Compound, Symmetry, System, Functional, Remark, Result
monoclinic-phase HfO2(001) capacitor with Ti3AlC(001) electrodes, -, "Ti atom (bonded to 1 C at 2.08 Å, 4 Al at 2.77 to 2.92 Å and 4 Ti at 2.88 to 2.98 Å; 3.3 Å from the defect's centre; 4.1 Å into the electrode from the electrode's outer plane) at Cl on C's site (0.8 Å into the electrode from the electrode's outer plane) in a stack", LAK ΔSCF on r2SCAN geometries, atoms' shifts narrowly missed their lab check; one small model of the interface; includes a wider rearrangement of the stack; the stack's own moments are left out, XPS binding-energy shift of Ti 2p from the same atom's defect-free value -0.19 eV
rutile TiO2, P42/mnm, "Ta on Ti's site, charge +1, atom: Ti with 6 O at 1.94 to 1.99 Å, 4.6 Å from the defect", HSE06 ΔSCF on r2SCAN geometries, "such values missed their lab check, which had only other elements", Ti 2p binding energy shift with respect to the pristine bulk -0.02 eV
monoclinic hafnia, "P21/c, No. 14", "fluorine–titanium defect pair (F_i–Ti_Hf), charge -1, atom: Ti with 7 O at 1.86 to 2.49 Å, part of the defect", r2SCAN ΔSCF, "such values missed their lab check, which had only other elements", "Ti 2p XPS chemical shift vs. Ti on the Hf site (q = 0) -0.33 eV; initial-state term of ΔEB(Ti 2p) (reference: Ti on the Hf site, defect charge 0) -0.37 eV; Ti 2p XPS shift due to final-state effects (referenced to titanium substituting for hafnium in the 0 charge state) 0.04 eV"
HfZrO4, Pc, "Ti on Hf's site next to Y on Hf's site, polar orthorhombic phase, Hf and Zr in alternate (001) planes, charge -1, atom: Ti with 7 O at 1.82 to 2.50 Å, part of the defect", PBEsol ΔSCF on r2SCAN geometries, "such values missed their lab check, which had only other elements", Ti 2p XPS chemical shift vs. Ti on the Hf site (q = 0) -0.25 eV
bixbyite indium(III) oxide, -, "oxygen–titanium defect pair (O_i–Ti_In), charge -1, on the In site with 6 O at 2.13 to 2.23 Å, atom: Ti with 7 O at 1.81 to 2.61 Å, part of the defect", r2SCAN ΔSCF, "such values missed their lab check, which had only other elements", "Ti 2p XPS chemical shift vs. Ti on the In site (q = +1) -1.15 eV; initial-state term of ΔEB(Ti 2p) (reference: Ti on the In site, defect charge +1) -1.24 eV; Ti 2p XPS shift due to final-state effects (referenced to titanium substituting for indium in the +1 charge state) 0.09 eV"
4H-silicon carbide, -, "titanium–silicon defect pair (Ti_Si–Si_C), 4H polytype, charge 0, on the C site with 4 Si at 1.89 Å and the Si site with 4 C at 1.88 to 1.89 Å, atom: Ti with 4 C at 1.99 to 2.33 Å and 4 Si at 2.35 to 2.64 Å, part of the defect", r2SCAN ΔSCF, "such values missed their lab check, which had only other elements", "Ti 2p XPS chemical shift vs. Ti on the Si site (q = 0) -0.89 eV; initial-state term of ΔEB(Ti 2p) (reference: Ti on the Si site, defect charge 0) -0.77 eV; Ti 2p XPS shift due to final-state effects (referenced to titanium substituting for silicon in the 0 charge state) -0.12 eV"